* Cu₂HgAl₂S₅ (space group P1), Cm order with 37% unlike pairs: DFT-PBEsol total energy with respect to the Cm configuration with 68% unlike-atom pairs 98.33 meV atom⁻¹